First-principles data

| formula | symmetry | system | method | result |
|---|---|---|---|---|
| lithium cerium antimonide (Li3CeSb2) | #164 | shear strain of +3.6% between the [11-20] and [1-100] directions | PBEsol | average nearest-neighbor distance 2.783 angstrom; minimum distance from Li to its nearest neighbors 2.687 angstrom; d_max from Li to its first coordination shell 3.207 angstrom |
| CrGaF6 | R-3 | on the lattice of CrAlF6 | PBEsol | average nearest-neighbor distance 1.896 angstrom |
| hafnium aluminum germanide (HfAlGe) | #63 | +1.5% biaxial strain in (001), no Poisson relaxation | r2SCAN | average nearest-neighbor distance 2.742 angstrom; minimum distance from Hf to its nearest neighbors 2.748 angstrom; d_max from Hf to its first coordination shell 3.345 angstrom |
| body-centered cubic SF6 | - | P = 6 GPa | HSE06+D3 | average nearest-neighbor distance 1.552 angstrom; minimum distance from F to its nearest neighbors 1.552 angstrom; d_max from F to its first coordination shell 1.552 angstrom |
| manganese ruthenium arsenide (MnRu2As) | #123 | spin spiral, turn angle 120° | PBEsol | average nearest-neighbor distance 2.585 angstrom |
| ordered Cd0.25Hg0.75S | #215 | +3% biaxial strain in (110), no Poisson relaxation | r2SCAN | average nearest-neighbor distance 2.607 angstrom; minimum distance from Hg to its nearest neighbors 2.619 angstrom; d_max from Hg to its first coordination shell 2.626 angstrom |
| ordered Mg0.2Zn0.8S0.2Se0.8 | #160 | +1.5% biaxial strain in (10-10), no Poisson relaxation | r2SCAN | average nearest-neighbor distance 2.447 angstrom; minimum distance from Se to its nearest neighbors 2.466 angstrom; d_max from Se to its first coordination shell 2.611 angstrom |
| platinum phosphide (PtP) | #166 | -4.5% biaxial strain in (0001), no Poisson relaxation | r2SCAN | average nearest-neighbor distance 2.303 angstrom; minimum distance from P to its nearest neighbors 2.303 angstrom; d_max from P to its first coordination shell 2.496 angstrom |